DFT results

Calculations on an O vacancy near the interface of SiO2 on the polar faces of 4H-SiC (2.6 Å into the amorphous SiO2 from interface 1, the Si face, (0001), of 4H-SiC against SiO2) with HISS (remark: one site in one model; the same calculation in HSE06 missed its lab check) yield a (+2/0) charge transition level above the VBM of 4H-SiC of 0.97 eV.